DFT results

Q: What does r2SCAN+rVV10//rev-vdW-DF2 give for breakdown of CH<sub>3</sub>N(C)CH<sub>2</sub> already adsorbed on molybdenum (110) into CH<sub>3</sub>NC* and CH<sub>2</sub>* (remark: not checked against measurements)?
A: The ΔE of reaction with adsorbates at infinite separation is -1.07 eV.

Task: estimate the r2SCAN+rVV10 result for the reaction [C6H4N3]* + Hf(NMe2)4 → NMe2* + [C6H4N3]Hf(NMe2)3 (Hf(NMe2)4 = tetrakis(dimethylamido)hafnium) at a full inhibitor layer of benzotriazole (bound by benzotriazole + OH* → C6H4N3* + H2O; 2.1 per nm²), less one molecule per cell, on a-SiO<sub>2</sub> slab with 4.1 surface OH per nm² (1.45 nm² periodic slab model) (remark: an unconfirmed saddle; one patch of a glass that a learned potential made; the reference layer relaxed to a lower form; the slab has a lower form).
Answer: Bader charge of the reacting Si atom at the transition state 3.29 e and Bader charge of the reacting Hf atom at the transition state 2.44 e

Task: estimate the r2SCAN+rVV10 result for the reaction MoCl5 → MoCl5* (between the inhibitors) at a full inhibitor layer of trimethoxy(propyl)silane (bound by Si(nPr)(OMe)3 → SiC6H15O3* + ½ H2; 1.8 per nm²) on bare Pt(111) (1.67 nm² cell) (remark: not checked against measurements; the adsorbed precursor is ionized, so this holds only at about one per cell; the inhibitors move aside, over an unknown barrier; the top may be a constrained point on the way into the layer).
Answer: E<sub>TS</sub> − E<sub>IS</sub>, with the adsorbed state as initial state (IS) 0.23 eV

Q: What does HSE06 + transition-state theory with a kT/h prefactor give for a Si dangling bond (backed by three Si, a centre of the Pb family) near the interface of SiO<sub>2</sub> on Si<sub>0.75</sub>Ge<sub>0.25</sub>(110) coherently strained to Si (0.9 Å into the Si0.75Ge0.25 from interface 1, total charge +1, reaction: Si-H + H on an anion → bare Si + H2) (remark: one path at one site in one model; this method missed its lab check)?
A: The common logarithm of the forward rate coefficient in s⁻¹, with zero-point correction, at 125 °C is 4.9, the common logarithm of the forward rate coefficient in s⁻¹, with zero-point correction, at 400 °C is 8.4, the log10 of the reverse-reaction rate per second with zero-point vibrational energy correction, 125 °C is 8.0 and the log10 of the reverse-reaction rate per second with zero-point vibrational energy correction, 400 °C is 10.2.